Computed values

compound; symmetry; theory; remark; ΔE_mix vs. C2/m Nb3WO8 and C2/m Ta3WO8 [meV per atom]
triclinic NbO8Ta2W; P-1, #2; PBE; doubtful: the cell and its end members may not have kept one structure; -7.270